Simulation summary

Calculations on TiAl₃ (I4/mmm) (tI8 D0₂₂, stretched along [001] under uniaxial stress) with RPBE yield a tensile Cauchy stress σ at a strain of 15% of 19.8 GPa, a tensile Cauchy stress σ at a strain of 17.5% of 21.3 GPa and a tensile Cauchy stress σ at a strain of 20% of 22.3 GPa.

Calculations on diffusion of interstitial C in Ti₅Si₃ (P6₃/mcm) (at the highest-energy transition state for diffusion along [001], C coordinated by 3 Ti) with r²SCAN (remark: rough, from a coarse k-mesh) yield a relaxation volume of 7.1 Å³.

With rev-vdW-DF2, we obtain for the I-transfer step from adsorbed BHI₂ to the Mo(111) surface, BHI₂* → BHI* + I* (remark: the saddle is mainly another motion than the bond's breaking; a reactant or product has no intact minimum; further bonds break past the saddle) a d(I–B) at the transition state for the bond being cleaved of 2.19 Å, a ν‡ (magnitude of the imaginary frequency, fixed slab) of 88 cm-1, a net Bader charge of the adsorbate at the transition state of -0.28 e and a zero-point vibrational energy correction to the forward reaction barrier of -0.01 eV.

With HSE, we obtain for a Cuᵢ-N(O) pair in corundum (Al₂O₃) (charge +2, spin 1, about C1 symmetry, nucleus: O with 4 Al at 1.90 to 2.08 Å and 1 Cu at 2.01 Å, 2.01 Å from the atom with the most spin) a p-orbital spin population in the atom's PAW sphere of 0.040 electrons.

With r²SCAN on HSE06 geometries, we obtain for a N(O)-Al(Si) pair in zircon-type ZrSiO₄ (charge +3, spin 1/2, about C1 symmetry, nucleus: O with 1 N at 1.16 Å and 2 Zr at 2.44 to 2.65 Å, 1.16 Å from the atom with the most spin) an eQV_zz/h at the ¹⁷O nucleus of 7.57 MHz and a net spin within the atom's Voronoi cell of 0.235 electrons.

Calculations on a recoiling In atom in InP (F4̄3m) (4-fold coordinated by P, 144 atoms in the cell, 0 K, knock-on direction ≈3° from [1̄1̄1̄] and 68° from an outward bond vector, P atom 4.4 Å ahead and 2.2 Å off that line, one run with recoil energy 10.9 eV) with r²SCAN molecular dynamics (remark: may be off, as a trajectory didn't conserve energy well) yield an excess potential energy over the defect-free crystal at t = 7.84 fs of 0.34 eV, an excess potential energy over the defect-free crystal at t = 10.51 fs of 0.54 eV, an excess potential energy over the defect-free crystal at t = 15.94 fs of 0.97 eV, an excess potential energy over the defect-free crystal at t = 24.31 fs of 1.61 eV, an excess potential energy over the defect-free crystal at t = 33.02 fs of 2.32 eV and an excess potential energy over the defect-free crystal at t = 51.96 fs of 4.20 eV.

With rev-vdW-DF2, we obtain for the band of the antisymmetric deformation of CH3 bonded to C (12 modes per cell) at the reacting site after the step O-H* + Hf(OiPr)4 → O-Hf(OiPr)3* + iPrOH on (101)-oriented alpha-cristobalite SiO₂ with 4.9 Q3 Si-OH surface sites per nm² (supercell cross-section 1.6 nm²) (remark: not checked against measurements; the product may have lower forms) an IR intensity per cell from the dynamic dipole normal to the surface of 16 km/mol.

Calculations on the gas-phase protolysis SiH2ClOH + H2O → SiH2(OH)2 + HCl with transition-state theory with Eckart tunneling on PBE0-D3(BJ)//ωB97X-D3(BJ) (remark: the same calculation in ωB97M-V missed its lab check on rates) yield a log10 rate constant (cm3 molecule-1 s-1, 100 °C, high-P limit) of -23.3, a log10 rate constant (cm3 molecule-1 s-1, 200 °C, high-P limit) of -21.3, a log10 rate constant (cm3 molecule-1 s-1, 300 °C, high-P limit) of -20.0 and a log10 rate constant (cm3 molecule-1 s-1, 400 °C, high-P limit) of -19.1.

With HSE06 ΔSCF on r²SCAN+rVV10 geometries, we obtain for an Al atom (in C2H6AlCl; bonded to 2 C and Cl, and to F of the surface) of reacted AlMe2Cl (turned into C2H6AlClF (with F from the slab, on Si)) on Si(111) with a full monolayer of F, one bound to each top Si atom (surface coverage 0.87 nm⁻²) (remark: not checked against measurements; an idealized termination; other products may be lower) an Al 2p3/2 photoelectron binding-energy shift ΔEb, taking Al bonded to 2 C and Cl in gaseous AlCl(CH3)2 as zero of -0.82 eV.

Calculations on CH₃/CH₂CHCH₂-covered δ-Ni₂Si(100) (b < a < c, Ni-terminated, 2.9 CH₂CHCH₂/nm²) (cell cross-section 1.05 nm^2) with rev-vdW-DF2 yield a q_Bader(ads) of -0.61 e, a work function shift upon adsorption of -0.08 eV and a top harmonic vibrational frequency of the adsorbed species of 3028 cm-1.

With transition-state theory on r²SCAN+rVV10, we obtain for the reaction Sn-O + HF → Sn-F + H-O of one molecule with one Sn-O bond in ZnSnO₃ glass (single 2.05 Å bond picked for low TS energy, attacked Sn 6-fold coordinated by O, leaving O 3-fold coordinated by Sn with its other bonds at 109° and 144° to this one) (remark: not checked against measurements; a learned potential made the glass; rough, as the saddle's unstable mode wasn't resolved; the attacked bond doesn't fully break; no tunnelling or back reaction) a log10 of the pre-exponential factor in s⁻¹ at 25 °C, including the zero-point contribution of 13.4, a log10 of the pre-exponential factor in s⁻¹ at 400 °C, including the zero-point contribution of 13.0 and a log10 of the pre-exponential factor in s⁻¹ at 900 °C, including the zero-point contribution of 12.9.

Calculations on the protonolysis reaction SiH₂ClCH₃(g) + H₂(g) → SiH₃Cl(g) + CH₄(g) with r²SCAN-D4//ωB97X-D3(BJ) (remark: the same calculation in ωB97M-V missed its lab check on activation energies) yield an activation enthalpy ΔH‡ at 298 K for the singlet pathway from isolated reactants of 258.1 kJ mol⁻¹.